First-principles data

crystal, case, theory, remark, transport cross section at 100 eV [Å²], transport cross section at 300 eV [Å²], transport cross section at 1000 eV [Å²], transport cross section at 3000 eV [Å²]
an isolated pair of neutral Br and Sn atoms, "lowest electronic state found, classical scattering by the repulsive part of the potential, by centre-of-mass energy", scalar-relativistic CCSD(T), not checked against measurements, 4.99, 3.13, 1.76, 0.914